Computed values

At the r2SCAN+D4 level, C6H4ClNO [P21, #4] (-2% biaxial strain parallel to (100)) (remark: doubtful) shows a hole effective mass (harmonic mean over directions) of 2.818 m_0.